Simulation summary

MnTe2O5 (P42/nbc) was studied in r2SCAN+U, where its electric field gradient (EFG) V_zz at tellurium nuclei equals -51.2 ×10²¹ V/m² and its asymmetry parameter of the electric field gradient at Te equals 0.55.
Within DFT (r2SCAN), Rh4AsP (R-3m, No. 166) is found to have an electric field gradient (EFG) V_zz at arsenic nuclei of 1.85 ×10²¹ V/m², an asymmetry parameter of the electric field gradient at As of 0.00, a magnitude of e²qQ/h at the As site of 13.9 MHz, a maximum arsenic nuclear quadrupole resonance (NQR) frequency of 6.97 MHz, an electric field gradient (EFG) V_zz at phosphorus nuclei of -0.97 ×10²¹ V/m² and an asymmetry parameter of the electric field gradient at P of 0.00.